Computed values

Compound; Case; Functional; Remark; Result
hydroxylated α-Al2O3(0001), with 15.3 bridging OH per nm²; "band of the O-H stretch of OH bonded to two Al (the higher in wavenumber of 2 such; 3 modes per cell) at the reacting site before the step O-H* + SiCl4 → O-SiCl3* + HCl, 1.4 nm² cell"; r²SCAN+rVV10; -; "mean length of the stretching bonds 0.957 Å; Cartesian force constant between the bond's two atoms (along the bond) 51.1 eV/Å²"
α-cristobalite SiO2(101) with 4.9 single silanols per nm²; "band of the C-H stretch of CH2 bonded to C and N (the lower in wavenumber of 2 such; one mode per cell) at the reacting site after the step O-H* + Hf(NEtMe)4 → O-Hf(NEtMe)3* + HNEtMe, 1.6 nm² cell"; rev-vdW-DF2; the product may have lower forms; mean length of the stretching bonds 1.114 Å
clean (2 × 1) Si(001) surface; "band of the Si-H stretch of SiH3 bonded to Si (mixed with the symmetric Si-H stretch of SiH2 bonded to Ge and Si; 3 modes per cell) at the reacting site after the step Si2H6(g) → Si2H5* + H* (at neighbouring atoms of two dimers in one row (bare Si and bare Ge)), cell area 2.4 nm²"; GGA-PBEsol; the product may have lower forms; mean length of the stretching bonds 1.522 Å
otherwise H-covered Ge(001)-2×1, with its top layer of Si; "band of the Si-H stretch of SiH2 bonded to two Ge (the higher in wavenumber of 2 such; one mode per cell) at the reacting site before the step Cl* + H* → HCl(g) (with both atoms from the first of two neighbouring top atoms that aren't dimerised (SiH-Cl and SiH-H); each site atom also has an outer H), cell area 2.6 nm²"; GGA-PBEsol; -; mean length of the stretching bonds 1.500 Å